- tetragonal La$_2$GaSn$_8$ (P4/mmm, tetragonal): r2SCAN meta-GGA unscreened Drude plasma energy 4.71 eV, minimum Drude plasma frequency over polarization directions 3.71 eV, lowest plasmon energy 13.37 eV, −ε$_1$/ε$_2$ at 633 nm 0.61, solar absorptivity of the opaque material 25 %, visible light transmittance of a 10 nm film 16 %
- trigonal CsRbRuF$_6$ (P312, trigonal): r2SCAN meta-GGA on-site magnetic moment m_Ru 1.19 μB
- triclinic Fe$_9$O$_{10}$ (P$\bar{1}$, triclinic): r2SCAN+U conduction-band effective mass 35.00 m0
- hexagonal TlLuS$_2$ (P6$_3$/mmc, hexagonal): HSE06 hybrid DFT calculated energy band gap 1.72 eV
- monoclinic La$_2$Mo$_2$Si$_2$C (C2/m, monoclinic): r2SCAN meta-GGA 44 component of the elastic stiffness tensor in Voigt notation 86.6 GPa, 55 component of the elastic stiffness tensor in Voigt notation 54.3 GPa, 66 component of the elastic stiffness tensor in Voigt notation 66.8 GPa, 15 component of the elastic stiffness tensor in Voigt notation 9.0 GPa, 25 component of the elastic stiffness tensor in Voigt notation -14.0 GPa, 35 component of the elastic stiffness tensor in Voigt notation -22.6 GPa
- cubic Na$_6$BaI$_8$ (Fm$\bar{3}$m, cubic): r2SCAN+rVV10 principal EFG component V$_{zz}$ at the Na site -0.105 ×10²¹ V/m², EFG asymmetry (Na) 0.79, modulus of the sodium nuclear quadrupole coupling e²Qq/h 0.265 MHz, Na NQR frequency ν$_{NQR}$ (highest line) 0.146 MHz, principal EFG component V$_{zz}$ at the Ba site 0.00 ×10²¹ V/m²
- rhombohedral Pb$_2$BiTaO$_6$ (R$\bar{3}$, rhombohedral): r2SCAN shifted to the HSE06 gap long-wavelength refractive index 2.49, ε$_{inf}$ 6.18, refractive index at 589 nm 2.62, optical anisotropy Δn in the long-wavelength limit 0.011, birefringence (λ = 589 nm) 0.024, Abbe number V$_d$ 15
- YScZnGa (F-43m): r2SCAN meta-GGA formation enthalpy -0.53 eV per atom
- monoclinic SrAuSbSe$_3$ (P2$_1$/m, monoclinic): r2SCAN+rVV10 modulus of the antimony nuclear quadrupole coupling e²Qq/h 196 MHz, Sb NQR frequency ν$_{NQR}$ (highest line) 58.5 MHz
- orthorhombic Pd$_5$In$_2$Ge (Pbam, orthorhombic): r2SCAN meta-GGA formation enthalpy -0.54 eV per atom
- V4WAl (Cmmm): r2SCAN meta-GGA V–V nearest-neighbor distance 2.54 Å, first-neighbor distance r(V–W) 2.65 Å, first-neighbor distance r(V–Al) 2.66 Å
- Y3RhSe2 (Immm): r2SCAN meta-GGA Y 4d PDOS per atom integrated over occupied states 2.0, yttrium 4d band centre (filled states only, Fermi level at zero) -2.97 eV, Rh 4d PDOS per atom integrated over occupied states 8.5, rhodium 4d band centre (filled states only, Fermi level at zero) -2.52 eV, Se 4p PDOS per atom integrated over occupied states 4.7, selenium 4p band centre (filled states only, Fermi level at zero) -4.42 eV